DFT results

crystal	space group	system	theory	remark	result
amorphous SiO2 with 4.1 OH per nm²	-	band of the Si-O stretch of O bonded to Hf and Si (mixed with the symmetric Hf-O stretch of O bonded to Hf and Si; motion of the slab's own bonds; the highest in wavenumber of 3 such; one mode per cell) at the reacting site after the step O-H* + (O)2HfCl2* → (O)3HfCl* + HCl (earlier: HfCl4 binds at O-H and loses Cl as HCl, then the grafted group loses Cl as HCl to another O-H), 1.5 nm² cell	rev-vdW-DF2	such values missed their lab check in r2SCAN+rVV10; one small patch, and a learned potential made the glass; the product may have lower forms	harmonic frequency 1063 cm-1
ZnGaInO4	P2/m, No. 10	point defect W_In, with its cations ordered, on the In site with 6 O neighbours at a mean 2.19 Å, net spin 0 μB at charge +3 and 1 μB at charge +2	DD-r2SCAN	-	(+2/+3) thermodynamic transition level above the valence band edge 2.49 eV; (+2/+3) thermodynamic transition level below the conduction band edge 1.60 eV
monoclinic HfO2	P21/c	Re on Hf's site, net spin 0 μB at charge -3 and 1 μB at charge -4, in a metastable form at charge -3	r2SCAN	one charge is never the lowest (negative U); a lower electronic state was found	configuration-coordinate difference ΔQ between the q = -3 and q = -4 equilibrium geometries 2.51 amu^½ Å; peak atomic displacement for the -3/-4 charge-state pair 0.17 angstrom
pristine ruthenium (0001) substrate	-	C atom (in CH3; bonded to 3 H, and to 3 Ru of the surface) of reacted AlMe2Cl (split into CH3Al (on Ru), CH3 (on Ru) and Cl (on Ru)), coverage 0.99 per nm²	PBEsol ΔSCF on r2SCAN+rVV10 geometries	not checked against measurements; other products may be lower	C 1s core-level shift with respect to C bound to 3 H and Al in gaseous dimethylaluminum chloride, after addition of the adsorbate-free surface work function -0.58 eV
CH2F2 on the Si(100)-(2×1):Cl surface, one Cl on every dimer atom	-	coverage 0.85 per nm², intact	r2SCAN+rVV10	not checked against measurements	E_ad (negative values indicate attraction to the surface) -0.19 eV